Computed values

* In₂Sn₂Bi [I4/mmm]: r2SCAN+rVV10 formation energy 0.1 eV per atom
* Na₂CeGeTe₄ [P2/m]: r2SCAN+rVV10 formation energy -1.0 eV per atom
* Y4GaSe3 [Pm-3m]: DFT-r2SCAN formation energy -1.8 eV per atom
* Zr₄AlSi [I422]: DFT-r2SCAN formation energy -0.6 eV per atom
* D023 MgAg₃: DFT-r2SCAN formation energy -0.1 eV per atom
* ErAu₄ [I4/m]: DFT-r2SCAN formation energy -0.7 eV per atom
* Sc₂Zr₃Co₂ [C2/m]: DFT-r2SCAN formation energy -0.1 eV per atom
* ScTiCu₄Sn₂ [P4/mmm]: DFT-r2SCAN formation energy -0.2 eV per atom
* Ca₃Cu₇Zn₂ [R3̄m]: DFT-r2SCAN formation energy -0.1 eV per atom
* Ca₅Au₃ [P6₃/mcm]: DFT-r2SCAN formation energy -0.7 eV per atom
* RbK₃ZnSb₂ [P6₃/mmc]: r2SCAN+rVV10 formation energy -0.6 eV per atom
* CaLaGa₄ [Immm]: DFT-r2SCAN formation energy -0.7 eV per atom
* W₆PCl₁₇ [C2]: r2SCAN+U+rVV10 formation energy -0.9 eV per atom
* La₃Rh₄In₂ [C2/m]: DFT-r2SCAN formation energy -0.7 eV per atom
* CaLa3 [P4/mmm]: DFT-r2SCAN formation energy 0.0 eV per atom
* Cu3Ag2Au2 [C2/m]: DFT-r2SCAN formation energy 0.0 eV per atom